Simulation summary

Heusler Ni₂CuSn, +2.4% [111] uniaxial strain / GGA-PBE / D(E) averaged from about 0.2 eV below to about 0.2 eV above E_F 0.570 states/eV per atom / average Fermi velocity 5.952 10⁵ m/s / strain-induced change in total energy 4.530 meV atom⁻¹ / uniaxial normal stress (compression negative) 4.415 GPa
δ-AuSn (space group P63/mmc), +2% uniaxial strain along [11-20] / WC / D(E) averaged from about 0.2 eV below to about 0.2 eV above E_F 0.328 states/eV per atom / average Fermi velocity 11.46 10⁵ m/s